DFT results

CsLaS2 in No. 160; r²SCAN+rVV10; net magnetic moment μ 0.0 μ_B/atom
Co2O3 in C2/m; PBE+U; largest atom-resolved magnetic moment 2.18 Bohr magnetons; saturation magnetization 0.60 T; magnitude of the spin polarization at the Fermi level 64 %; ferromagnetic stabilization energy relative to the lowest competing magnetic order 7 meV per magnetic atom
Ba5(BO3)3Br in No. 20; DFT-r2SCAN; net magnetic moment μ 0.0 μ_B/atom
Ag2TeI6 in No. 9; DFT-r2SCAN; theoretical density 5.15 g/cm³; atomisation energy per atom 1.93 eV atom⁻¹
anticotunnite Li2S; r²SCAN+rVV10; theoretical density 1.79 g/cm³; energy relative to competing phases 56 meV/atom; atomisation energy per atom 3.56 eV atom⁻¹; vs measured: Li2S (Fm-3m): density = 1.66 g/cm³, cohesive energy = 247.9 kcal/mol (experimental atomization energy per formula unit)
GdAu2 in No. 180; DFT-r2SCAN; net magnetic moment μ 2.5 μ_B/atom
BeSO4 in No. 7; DFT-r2SCAN; ion-clamped dielectric constant (r²SCAN) 2.30
CsCl-type NdTl; DFT-r2SCAN; ΔHf -0.5 eV atom⁻¹